gaseous AsOI, name: iodooxoarsenic
functional: ωB97M-V//ωB97X-D3(BJ)
remark: not checked against measurements
IP_vert: 9.93 eV
IE_ad: 9.43 eV
electron affinity (adiabatic): 2.00 eV

wurtzite GaN co-doped with Zn (33.3% of cation sites) and Nb (16.7% of cation sites), zero external stress, single Ga$_{24}$Zn$_{16}$Nb$_8$N$_{48}$ SQS cell, lowest-lying free (unconstrained) switching path found, 48-f.u. cell
functional: HSE06 on r2SCAN+rVV10 geometries
calculated energy band gap (at the transition state): 2.2 eV

solid Y(iPr-guan)3, molecular crystal, space group P$\bar{1}$, Z = 2 in the primitive cell
functional: PBE0-D4//rev-vdW-DF2
remark: the same calculation in rev-vdW-DF2 missed its lab check on differences between like compounds
static sublimation energy without vibrational contributions: 119.3 kJ mol⁻¹
enthalpy of sublimation at 298 K: 115.9 kJ mol⁻¹
D4 dispersion contribution to the static sublimation energy: 153.8 kJ mol⁻¹

CH$_3$C-covered Ni(111), slab cell with a surface area of 0.85 nm²
functional: r2SCAN+rVV10//rev-vdW-DF2
remark: not checked against measurements; its magnetic state may differ from rev-vdW-DF2's
average formation energy per adsorbed species at 4.7 per square nanometre, relative to CH$_4$ and H$_2$ in the gas phase: 1.53 eV

clean monoclinic ZrO$_2$($\bar{1}$11) slab, Si atom (in SiH3; bonded to 3 H, and to 2 Zr of the surface) of reacted Si2H6 (split into SiH3 (on O) and SiH3 (on Zr)), areal coverage of 0.75 per square nanometer
functional: PBEsol ΔSCF on r2SCAN+rVV10 geometries
remark: its lab check passed, but had no case like this; other products may be lower
silicon 2p3/2 ionisation energy referred to the adsorbate-free surface's vacuum level after calibration against a single measured line: 104.31 eV

vanadium disilicide (VSi$_2$) [P6$_2$22], one H atom captured by the V monovacancy
functional: r2SCAN
remark: not checked against measurements
log₁₀ c$_v$ for 50% H trapping at 100 °C (c$_v$ in vacancies per host atom): -7.5
log₁₀ c$_v$ for 50% H trapping at 400 °C (c$_v$ in vacancies per host atom): -4.5
log₁₀ c$_v$ for 50% H trapping at 800 °C (c$_v$ in vacancies per host atom): -3.2

native oxide of molybdenum, modeled as amorphous MoO$_3$ with 4.1 OH per nm², reaction MoCl5 → MoCl4* + Cl* at a full inhibitor layer of aniline (bound by aniline + OH* → C6H6N* + H2O; 2.7 per nm²), less one molecule per cell,, in-plane cell area 1.46 nm²
functional: HSE06-D3(BJ)//r2SCAN+rVV10
remark: not checked against measurements; a structure isn't fully relaxed; from a constrained structure, not a true saddle; one patch of a glass that a learned potential made
transition-state level, with the zero of energy at the separated reactants: -0.81 eV
activation energy E$_a$ referenced to the adsorbed state: 1.07 eV
shift of the transition-state energy by the inhibitor, inhibited less uninhibited surface, each at its best site: -0.39 eV

a-Si$_3$N$_4$ with an areal density of 4.3 per nm² for NH$_2$ and 4.3 per nm² for NH, reaction N-H* + Ru(tmm)(CO)3 → N-Ru(CO)3(tmm·H)* (Ru(tmm)(CO)3 = tricarbonyl(trimethylenemethane)ruthenium) at a full inhibitor layer of methanesulfonic acid (bound by MeSO3H + NH2* → CH3SO3* + NH3; 3.4 per nm²), less one molecule per cell,, in-plane cell area 1.16 nm²
functional: rev-vdW-DF2//r2SCAN+rVV10
remark: not checked against measurements; its edge-sharing tetrahedra may be unusually reactive; one patch of a glass that a learned potential made; the slab has a lower form
transition-state level, with the zero of energy at the separated reactants: 1.41 eV
activation energy E$_a$ referenced to the adsorbed state: 2.00 eV
shift of the transition-state energy by the inhibitor, inhibited less uninhibited surface, each at its best site: 1.03 eV
reaction energy with the products still adsorbed, referenced to the separated reactants: 0.93 eV

the Si-terminated fluorite CoSi2(111) / B20 CoSi(001) junction, listed from the bottom up, matched at 5:3 surface cells, strained by up to 2.5%, each crystal's close-packed rows turned from the last one's by 7°
functional: r2SCAN + Landauer transport
remark: this method missed its lab check on sharp joins of pure metals; an idealized interface; sensitive to the cell, as the crystal has few channels
spin-resolved specific resistance (spin up): 67.5 fΩ m²
spin-down areal resistance: 46.5 fΩ m²

the reaction C2H4* → CH2CH* + H* on W(110)
functional: harmonic transition-state theory on optB88-vdW//rev-vdW-DF2
remark: the same calculation in rev-vdW-DF2 missed its lab check on barriers
base-10 logarithm of the forward reaction rate constant in s⁻¹ at 200 °C: 10.7
base-10 logarithm of the forward reaction rate constant in s⁻¹ at 300 °C: 11.1
base-10 logarithm of the forward reaction rate constant in s⁻¹ at 400 °C: 11.5
log10(k$_{rev}$/s⁻¹) at 300 °C, per site at unit coverages: 4.9
log10 γ at 300 °C, γ = reaction probability per gas-surface collision: 0.0

gas-phase DEA process e⁻ + Y(OH) → Y + OH⁻
functional: ωB97M-V//ωB97X-D3(BJ)
remark: not checked against measurements; an atom's spin-orbit lowering may be too small
thermochemical threshold at 0 K: 3.87 eV

the gas-phase ion-pair formation e⁻ + HfCl3(acac) → HfCl2(acac)⁺ + Cl⁻ + e⁻, acac: acetylacetonato
functional: r2SCAN-D4//ωB97X-D3(BJ)
remark: not checked against measurements
thermochemical threshold at 0 K: 6.85 eV